substrate-free HfO2 film 5 cation layers thick, cut parallel to the (111) plane of the monoclinic P21/c crystal, with 1 adsorbed NH3 per face in a 49 Å² surface unit cell by r2SCAN+rVV10 (remark: not checked against measurements) -> in-plane surface stress τ in the direction of the 7.26 Å cell vector (positive in tension) 4.60 N/m, in-plane surface stress normal to the 7.26 Å lattice vector (positive = tensile) 1.75 N/m, magnitude of the surface shear stress along the 7.26 Å cell edge 1.17 N/m